Computed values

Calculations on trigonal Li₄TlBr₅ (space group P3m1) with r2SCAN+rVV10 yield a volume per atom of 27.7 Å³ per atom.
With r2SCAN meta-GGA, we obtain for tetragonal NbNi₉In₂ (space group P4/mmm) a volume per atom of 12.4 Å³ per atom.
With r2SCAN+U, we obtain for huntite-type CeFe₃(BO₃)₄ a volume per atom of 10.2 Å³ per atom.
With r2SCAN meta-GGA, we obtain for SrCaMg2Si2 (space group P-3m1) a volume per atom of 24.5 Å³ per atom.
With r2SCAN meta-GGA, we obtain for rhombohedral Na₃Ca₃IO₈ (space group R3̄m) a volume per atom of 14.4 Å³ per atom.
Calculations on monoclinic Eu₂Cl₅ (space group C2/c) with r2SCAN+rVV10 yield a volume per atom of 25.0 Å³ per atom.
With r2SCAN+rVV10, we obtain for triclinic C₁₅H₁₅NO₈ (space group P1̄) a volume per atom of 9.3 Å³ per atom.
Calculations on triclinic Na₂YCuF₈ (space group P1̄) with r2SCAN meta-GGA yield a volume per atom of 13.7 Å³ per atom.
Calculations on tetragonal Mg₂Pt₈Sb (space group P4/mmm) with r2SCAN meta-GGA yield a volume per atom of 16.3 Å³ per atom.
Calculations on cubic MgTiRhIn (space group F4̄3m) with r2SCAN meta-GGA yield a volume per atom of 16.6 Å³ per atom.
Calculations on orthorhombic LiTlThSe₃ (space group Cmcm) with r2SCAN+rVV10 yield a volume per atom of 27.8 Å³ per atom.
With r2SCAN+rVV10, we obtain for orthorhombic SrHfBi₃ (space group Pbcm) a volume per atom of 31.3 Å³ per atom.